Computed values

## reaction Ru(cymene)* → Ru* + cymene* on Ru(10-11), cymene: p-cymene
harmonic transition-state theory on optB88-vdW//rev-vdW-DF2 results
remark: the same calculation in rev-vdW-DF2 missed its lab check on barriers; the path may rise further; only an estimate, as no saddle converged
log10(k_f/s⁻¹) at 200 °C: 1.9
log10(k_f/s⁻¹) at 300 °C: 3.9
log10(k_f/s⁻¹) at 400 °C: 5.3
base-10 logarithm of the per-site reverse rate constant in s⁻¹ at 300 °C and unit coverages: 2.2

## reaction CpH* → (Cp)* + H* on Si-terminated hexagonal MoSi2(10-11)
harmonic transition-state theory on RPBE//rev-vdW-DF2 results
log10(k_f/s⁻¹) at 200 °C: 3.3
log10(k_f/s⁻¹) at 300 °C: 5.0
log10(k_f/s⁻¹) at 400 °C: 6.2
base-10 logarithm of the per-site reverse rate constant in s⁻¹ at 300 °C and unit coverages: 6.3
log10 of the reactive sticking coefficient at 300 °C: -9.7

## reaction MoH2(EtCp)2* + O* → MoH2(cyclo[C(CHCH3)CHCHCHCH])(EtCp)* + OH* on Mo(110)
harmonic transition-state theory on r2SCAN+rVV10//rev-vdW-DF2 results
remark: the same calculation in rev-vdW-DF2 missed its lab check on barriers
lg(k_f/s⁻¹) at 200 °C, site-normalised, unit coverages: -1.4
lg(k_f/s⁻¹) at 300 °C, site-normalised, unit coverages: 1.0
lg(k_f/s⁻¹) at 400 °C, site-normalised, unit coverages: 2.7
base-10 logarithm of the per-site reverse rate constant in s⁻¹ at 300 °C and unit coverages: 3.6

## reaction Ni(Cp)* → Ni* + (Cp)* on Al/Ni-terminated NiAl(110) precovered with 2.1 I per nm², cell cross-section 0.94 nm^2
harmonic transition-state theory on RPBE//rev-vdW-DF2 results
remark: only an estimate, as no saddle converged
log10(k_f/s⁻¹) at 200 °C: -6.9
log10(k_f/s⁻¹) at 300 °C: -3.5
log10(k_f/s⁻¹) at 400 °C: -1.0
base-10 logarithm of the per-site reverse rate constant in s⁻¹ at 300 °C and unit coverages: 9.4

## cyclo[CCCH2CH2CHCHCH2CH]* + O* → cyclo[CCCH2CHCHCHCH2CH]* + OH* on Rh(211)
harmonic transition-state theory on r2SCAN+rVV10//rev-vdW-DF2 results
remark: the same calculation in rev-vdW-DF2 missed its lab check on barriers; the slab's lower magnetic state isn't used
lg(k_f/s⁻¹) at 200 °C, site-normalised, unit coverages: -1.6
lg(k_f/s⁻¹) at 300 °C, site-normalised, unit coverages: 1.0
lg(k_f/s⁻¹) at 400 °C, site-normalised, unit coverages: 2.8
base-10 logarithm of the per-site reverse rate constant in s⁻¹ at 300 °C and unit coverages: -1.4

## cyclo[CH(SiCl3)CHCHCHCH](a) → cyclo[CH(SiCl2)CHCHCHCH](a) + Cl(a) step on a TaSi2(10-12) slab with Si termination
harmonic transition-state theory on RPBE//rev-vdW-DF2 results
log10(k_f/s⁻¹) at 200 °C: -4.8
log10(k_f/s⁻¹) at 300 °C: -1.7
log10(k_f/s⁻¹) at 400 °C: 0.6
base-10 logarithm of the per-site reverse rate constant in s⁻¹ at 300 °C and unit coverages: -3.6
log10 of the reactive sticking coefficient at 300 °C: -22.0

## transfer of the cyclic CCHCHCHCH ligand from adsorbed Ni(cyclo[CCHCHCHCH])(CH2CHCH2) to the Ni(111) surface, giving Ni(CH2CHCH2)* and cyclo[CCHCHCHCH]*
harmonic transition-state theory on optB88-vdW//rev-vdW-DF2 results
remark: the same calculation in rev-vdW-DF2 missed its lab check on barriers; no saddle, and the path may rise further
log10(k_f/s⁻¹) at 200 °C: 4.7
log10(k_f/s⁻¹) at 300 °C: 6.4
log10(k_f/s⁻¹) at 400 °C: 7.4
base-10 logarithm of the per-site reverse rate constant in s⁻¹ at 300 °C and unit coverages: 13.0

## reaction Ir(EtCp)(chd)* → Ir(chd)* + (EtCp)* on Ir(111) precovered with 1.2 (EtCp) per nm², 1.61 nm² cell, chd: 1,3-cyclohexadiene
harmonic transition-state theory on r2SCAN+rVV10//rev-vdW-DF2 results
remark: the same calculation in rev-vdW-DF2 missed its lab check on clean surfaces' barriers; DFT didn't follow the whole path; the saddle is mainly another motion than the bond's breaking; may be too fast, as any rise to the separated fragments isn't counted
log10(k_f/s⁻¹) at 200 °C: 5.9
log10(k_f/s⁻¹) at 300 °C: 6.9
log10(k_f/s⁻¹) at 400 °C: 7.6

## the reaction CH3CH2CH2CH3* → CH3CH2CH2CH2* + H* on W(110)
harmonic transition-state theory on rev-vdW-DF2 results
remark: this method missed its lab check on barriers
log10(k_f/s⁻¹) at 200 °C: 6.7
log10(k_f/s⁻¹) at 300 °C: 7.6
log10(k_f/s⁻¹) at 400 °C: 8.3
base-10 logarithm of the per-site reverse rate constant in s⁻¹ at 300 °C and unit coverages: 0.7
log10 of the reactive sticking coefficient at 300 °C: -4.0